Computed values

Formula  Space group  Theory  Calculated band gap [eV]
In2Rh4NiFe  P4/mmm  HSE06  0.00